According to ωB97M-V//r2SCAN+rVV10, the reaction Al(py)* + pyridine(g) → Al(py)2* (py = pyridine) at the added Al atom (originally bonded to 5 F) on α-AlF3(01-12) decorated with a single added AlF3 unit (cell area 1.92 nm²) (remark: not checked against measurements; a state may be metastable; crowded by its periodic images) has a ΔE of ligand uptake of -1.81 eV.

At the G0W0@r2SCAN + r2SCAN relaxation energies level, interstitial Au in alpha-Si3N4 (P31c) (remark: a lower state may be missing; spin-orbit coupling matters here, and is left out; less sure for a partly filled d or f shell; a charge may not be stable; an unsure finite-size correction; the carriers may be the host's own; the host's gap may be too narrow; not converged with the cell's size; not checked against measurements) shows a (3-/5-) transition level above the valence band of 6.47 eV.

According to ωB97M-V//ωB97X-D3(BJ), the gas-phase dissociation SiMe2(NMe2)⁻ → SiMe2⁻ + NMe2 (remark: not checked against measurements) has an E_diss at 0 K of 3.36 eV.

At the rev-vdW-DF2 level, Ga substitutional at the In site of freestanding single-layer InSe (remark: a lower bound, as the guest's own compounds aren't counted; not checked against measurements) shows a formation energy of the neutral defect (In-rich, Ga from solid Ga) of -0.09 eV and a formation energy of the neutral defect (Se-rich, Ga from solid Ga) of -0.98 eV.

According to PBE0-D3(BJ)//ωB97X-D3(BJ), the formation of the C2H4⁺/GaH3⁻ ion pair in electron collisions with free GaH3(C2H4) molecules (remark: not checked against measurements) has an Eth (thermochemical, 0 K) of 10.24 eV.

At the scalar-relativistic ωB97M-V level, a single gas-phase pair of neutral V and Ba atoms (energies in the center-of-mass system, collision at zero impact parameter, lowest state found) (remark: not checked against measurements) shows a distance of closest approach at 1000 eV of 0.615 Å and a distance of closest approach at 3000 eV of 0.438 Å.

According to HSE06-D3(BJ)//r2SCAN+rVV10, the reaction AsH3(g) → AsH2* + H* (dissociative adsorption) at the two atoms of one dimer (bare Si and bare Si) on clean Si(001)-(2×1) with a single substitutional P in the top layer, at the nearest equivalent site not directly bonded to the reaction site (surface supercell of 2.36 nm²) (remark: not checked against measurements) has a reaction energy with the separated reactants as the zero of energy, to the product of -2.66 eV.

According to PBEsol ΔSCF on r2SCAN+rVV10 geometries, a Cl atom (in Cl3Si; bonded to Si; one of 3 alike) of reacted SiCl4 (split into Cl3Si (on O) and Cl (on Ga)) on amorphous InGaZnO4 with 6.9 OH per nm² (coverage 0.86 per nm²) (remark: not checked against measurements; one small patch, and a learned potential made the glass; the surface is metastable, as it has a lower form; other products may be lower) has a Cl 2p3/2 core-level shift with respect to Si-bound Cl in gaseous SiCl4 of -1.57 eV.